Simulation summary

## Si(111) capped by a monolayer of H, one on each topmost Si, etch step (*Si)GeBr3 + HF(g) → *SiH + GeBr3F(g) (HF breaking the last Ge-Si back bond), 1.15 nm² supercell
HSE06-D3(BJ)//r²SCAN+rVV10 with a ωB97M-V cluster correction results
remark: r2SCAN+rVV10 missed its lab check on barriers; a lower path may exist
activation energy from the adsorbed state: 2.67 eV
ETS − E_separated reactants: 2.45 eV
barrier for the reverse step, starting from the adsorbed products: 2.36 eV

## clean Pt(111), reaction HfCpCl3 → HfCl3* + C5H5* (HfCpCl3 = trichloro(cyclopentadienyl)hafnium), surface cell area 1.07 nm²
optB88-vdW//r²SCAN+rVV10 results
remark: r2SCAN+rVV10 missed its lab check on barriers; a lower path may exist; its electronic state is in doubt; the saddle covers only part of the step
activation barrier from the adsorbed state: 0.69 eV
energy of the transition state with respect to the separated reactants: -0.83 eV

## porous OSG low-k dielectric (SiCOH) with Si:CH3 = 3:2 (represented by Si27C18O45H54), reaction Si-CH3 + NH3 → Si-NH2 + CH4 of one molecule with one Si-CH3 bond, at the bond site of the lowest-energy saddle point identified
rev-vdW-DF2 on r²SCAN+rVV10 geometries results
remark: barely checked against measurements; the glass is a bond-switching model; probably about 0.2 eV too low, to judge by coupled cluster on molecules
activation energy Ea from the lowest-energy pre-reaction state at the bond: 2.25 eV

## AlN(0001) fully covered by NH2 and NH3 in a 3:1 ratio, one per top Al site, reaction N-H* + Ru(EtCp)(NC4H4) → N-Ru(EtCp)* + pyrrole (Ru(EtCp)(NC4H4) = (ethylcyclopentadienyl)(pyrrolyl)ruthenium), surface cell area 1.00 nm²
HSE06-D3(BJ)//r²SCAN+rVV10 results
remark: r2SCAN+rVV10 missed its lab check on barriers; a higher saddle may lie on the way; other bonds change too; the polar slab has an unscreened field
activation barrier from the adsorbed state: 2.35 eV
energy of the transition state with respect to the separated reactants: 1.51 eV

## H-covered Si0.75Ge0.25(001) 2×1 surface, epitaxially strained by −1.0% to match Si, reaction PH3(g) + H* → PH2* + H2(g) (exchange with a surface group; the two bonds swap partners) at a surface Si atom, 2.36 nm² supercell
ωB97M-V//r²SCAN+rVV10 with a CCSD(T) cluster correction results
remark: not checked against measurements; one random arrangement of the alloy
activation energy from the adsorbed state: 2.53 eV
ETS − E(separated reactants): 2.26 eV
ΔE‡_rev (adsorbed products): 2.54 eV
overall energy barrier including desorption (largest rise from any state to a later one): 2.53 eV

## amorphous SiO2 with 4.1 F per nm², ligand transfer F* + SiHCl(CH3)2 → Cl* + SiHF(CH3)2, which hands Cl to a top Si atom (originally bonded to 3 O and 1 F), 1.45 nm² cell
r²SCAN+rVV10 results
remark: this method missed its lab check on barriers; one patch of a glass that a learned potential made
activation energy from the adsorbed state: 1.80 eV
ETS − E_separated reactants: 1.33 eV
barrier for the reverse step, starting from the adsorbed products: 1.51 eV
overall barrier including desorption (largest rise from any state to a later one): 1.80 eV

## a-Si3N4 slab carrying 4.3 F and 4.3 NH per nm² of surface, etch step (*N)SiF3 + HF(g) + NH3(g) → *NH + NH3(g) + SiF4(g) (HF breaking the last Si-N back bond, with NH3 as the proton's relay; once the site has reacted with 2 HF), reaction site: Si, initial bonds to F: 1.57, 1.58 and 1.58 Å, to N: 1.67 Å, bond broken: 1.67 Å, cell area: 1.16 nm²
r²SCAN+rVV10 results
remark: this method missed its lab check on barriers; its edge-sharing tetrahedra may be unusually reactive; one patch of a glass that a learned potential made; one site of one small amorphous model; the surface is metastable, as it has a lower form
activation energy from the adsorbed state: 0.57 eV
energy of the transition state with respect to the infinitely separated reactants: -0.81 eV
ΔE‡_rev (adsorbed products → TS): 0.33 eV
overall energy barrier (largest increase from any state to a subsequent one, including desorption): 0.93 eV

## GaN(0001) surface with spectator H adatoms away from the reaction site, reaction SiH2(g) + NH2* → NH(SiH3)* (insertion in a surface bond) at a surface Ga atom, θ(H) = 3/4, H adsorbed on a neighbouring Ga atom, in-plane cell area 1.05 nm²
ωB97M-V//r²SCAN+rVV10 results
remark: not checked against measurements; a higher saddle may lie on the way; the surface rearranged as it relaxed
activation energy from the adsorbed state: 3.59 eV
reverse activation barrier Ea(rev): 2.90 eV

## W(110) with 3.5×10¹⁴ Cl/cm² on its terrace, etch step *WO2Cl + *Cl → WO2Cl2(g) (the W is an adatom, and takes Cl from the terrace), 1.13 nm² supercell
r²SCAN+rVV10 results
remark: not checked against measurements
Ea: 0.50 eV
barrier for the reverse step, starting from the adsorbed products: 0.08 eV
overall barrier including desorption (largest rise from any state to a later one): 5.21 eV

## otherwise H-terminated 4H-SiC(0001) with bilayer steps, reaction SiHCl3(g) → SiCl3* + H* (dissociative adsorption; SiCl3 goes to the C atom and H to the Si atom) at an atom of a step's edge and the lower terrace's nearest (bare C and bare Si), 2.62 nm² supercell
r²SCAN+rVV10 results
remark: this method missed its lab check on barriers
activation energy from the adsorbed state: 0.21 eV
ETS − E(separated reactants): -0.17 eV
reverse activation barrier Ea(rev): 2.37 eV
energetic span of the reaction path (largest rise from any state to a later one): 0.21 eV

## otherwise H-covered Si(001) with a (2×1) reconstruction, reaction SiHCl3(g) → SiCl3* + H* (dissociative adsorption) at the two atoms of one dimer (bare Ge and bare Ge), 2.36 nm² supercell
RPBE//r²SCAN+rVV10 results
remark: r2SCAN+rVV10 missed its lab check on barriers
activation energy from the adsorbed state: 0.55 eV
ETS − E(separated reactants): 0.91 eV
reverse activation barrier Ea(rev): 1.85 eV
energetic span of the reaction path (largest rise from any state to a later one): 0.91 eV

## clean Cu(111), reaction Ru(EtCp)(NC4H4) → C11H12NRu* + H* (by C-H scission; Ru(EtCp)(NC4H4) = (ethylcyclopentadienyl)(pyrrolyl)ruthenium), surface cell area 0.88 nm²
r²SCAN+rVV10 results
remark: this method missed its lab check on barriers; a lower, reacted state exists; crowded by its periodic images
activation barrier from the adsorbed state: 1.58 eV